Simulation summary

Q: What does r²SCAN+rVV10 give for half-Heusler YPdSb [F-43m]?
A: The net spin moment is 0.00 μ_B/atom.

Q: What does strained cells' levels (r²SCAN, without spin-orbit coupling) give for Li2MgSiS4 [Pmn2_1]?
A: The deformation potential constant for holes is 2.9 eV.

Task: estimate the r2SCAN result for antiperovskite Ca3GeN.
Answer: E_form -0.87 eV per atom

Q: What does r²SCAN+rVV10, at 300 K with vibrations give for rock-salt SnAs?
A: The r2SCAN volume at room temperature including vibrational effects is 23.83 Å^3/atom.

Task: estimate the HSE06+D3 result for half-Heusler ThRhSb.
Answer: E_form -1.34 eV per atom

Task: estimate the r2SCAN result for Ba2LuNbO6 [Fm-3m].
Answer: D_calc 7.16 g/cc, formation energy with respect to competing phases -83 meV per atom and cohesive energy 6.57 eV per atom

Task: estimate the r²SCAN+D4 result for alpha-HfNCl.
Answer: effective hole mass mh* along the direction of smallest mass 0.37 m_0, separation ΔE between the top valence band and the next lower band at the hole band edge 1.10 eV and average in-plane mh* 0.40 m_0

Q: What does r²SCAN, from the optical spectrum give for Sc5Pt9Si7 [P-6] (wavelength: 633, thickness: 10)?
A: The intraband plasma frequency is 1.36 eV.